Calculated properties

Tl2PtCl6 (Fm-3m), (111) surface, 11.2 Å film
functional: HSE06
electron affinity χ: 4.5 eV

Cd3Zn2SSe4 (R3m)
functional: PBEsol
G_H: 19.55 GPa
Hill-averaged Young's modulus: 52.71 GPa
C11: 87.14 GPa
C12: 42.68 GPa
C13: 39.87 GPa

iridium nickel selenide IrNi3Se8 (P-3m1)
functional: rVV10
C33: 65.27 GPa
C44: 13.61 GPa
isotropic Poisson ratio (VRH): 0.314

Mg7CuPb4 (Fd-3m), far pair
functional: vdW-DF3-opt2
remark: doubtful: it includes the strain energy of another functional's geometry
pair interaction energy (negative = attractive): 0.053 eV